First-principles data

We ran r²SCAN on the calcium erbium sulfide CaEr2S4 (space group Pnma, #62) and found that its electron band mass is 0.48 m_0. We ran r²SCAN on Cu2 Nb1 O8 Sm1 Sr2 (space group I4/mcm, #140) and found that its in-plane electron effective mass m*ab is 0.75 m_0 and its electron effective mass along c is 7.2 m_0. We ran r²SCAN on intermetallic WRh3Ga2 (space group P4/mmm, #123) and found that its minimum rhodium–gallium bond distance d_min is 2.59 Å and its minimum tungsten–rhodium bond distance d_min is 2.74 Å. We ran r²SCAN on intermetallic YAgIn (space group Pnma, #62) and found that its g(EF) is 0.45 per eV per atom. We ran HSE06 on Ag1 F2 O1 (space group C2, #5) and found that its maximum magnitude of the atomic-sphere moment μ(Ag) is 0.61 μ_B, its maximum magnitude of the atomic-sphere moment μ(O) is 0.56 μ_B and its maximum magnitude of the atomic-sphere moment μ(F) is 0.18 μ_B. We ran r²SCAN on LaPt3As (space group P4/nmm) and found that its Drude plasma frequency is 3.70 eV, its rms electron group velocity at EF is 5.28 ×10⁵ m/s, its electrical resistivity times electron MFP is 19.7 ×10⁻¹⁶ Ω m², its lowest plasma frequency ωp is 3.52 eV, its maximum plasma frequency is 3.79 eV and its ρ0λ along the best axis is 18.7 ×10⁻¹⁶ Ω m². We ran r²SCAN on intermetallic AgSn5 (space group Cmmm, #65) and found that its Drude plasma frequency is 7.84 eV, its rms electron group velocity at EF is 11.4 ×10⁵ m/s, its electrical resistivity times electron MFP is 9.59 ×10⁻¹⁶ Ω m², its lowest plasma frequency ωp is 6.75 eV, its maximum plasma frequency is 9.20 eV and its ρ0λ along the best axis is 7.23 ×10⁻¹⁶ Ω m². When Sr2ZrO2S2 (space group I4/mmm) is calculated with r²SCAN, the VB1–VB2 splitting is 0.00 eV. When the yttrium cobalt germanide YCo4Ge6 (space group I-42m, #121) is calculated with r²SCAN, the heat of formation is -0.27 eV per atom. When Sn4Sb2P (space group R-3m) is calculated with r2SCAN+rVV10, the worst-axis ρ0λ is 32.3 ×10⁻¹⁶ Ω m². We ran r²SCAN on intermetallic Pd3Be (space group Cmcm, #63) and found that its abs. cross section per particle volume (small sphere in water, 400–700 nm) is 17 μm²/μm³ and its abs. cross section per particle volume (small sphere in water, 700–1350 nm) is 4.5 μm²/μm³. We ran r²SCAN on intermetallic Ca2LaCu6 (space group P6/mmm, #191) and found that its zz component of the Ca electric-field-gradient tensor in its principal axis system is -0.71 ×10²¹ V/m², its calcium electric field gradient (EFG) asymmetry parameter is 0.00, its magnitude of the Ca quadrupole coupling constant is 0.698 MHz, its highest ν_NQR(Ca) is 0.150 MHz, its zz component of the La electric-field-gradient tensor in its principal axis system is -6.33 ×10²¹ V/m² and its lanthanum electric field gradient (EFG) asymmetry parameter is 0.00. We ran r2SCAN+rVV10 on intermetallic SrNiBi2 (space group C2/m, #12) and found that its calculated bandgap is 0.00 eV. When Ba2Pd3CuSb4 (space group P-4m2) is calculated with r²SCAN, the Drude plasma frequency is 3.94 eV, the rms electron group velocity at EF is 5.58 ×10⁵ m/s, the electrical resistivity times electron MFP is 18.8 ×10⁻¹⁶ Ω m², the lowest plasma frequency ωp is 2.79 eV, the maximum plasma frequency is 4.40 eV and the ρ0λ along the best axis is 15.4 ×10⁻¹⁶ Ω m². When the barium platinum sulfide BaPt2S4 (space group P21/m, #11) is calculated with r²SCAN, the density-of-states mass of conduction electrons is 1.5 m_0, the CB effective density of states at 300 K is 4.7e+19 cm^-3, the energy of the next conduction band above the lowest one is 0.48 eV, the hole effective mass is 1.5 m_0, the density-of-states mass md* for holes is 4.3 m_0 and the NV (300 K) is 2.2e+20 cm^-3. We ran r²SCAN on intermetallic LaCu2Zn2 (space group I4/mmm, #139) and found that its real part of the relative permittivity at 633 nm is -10 and its imaginary relative permittivity (2nk) at 633 nm is 9.5.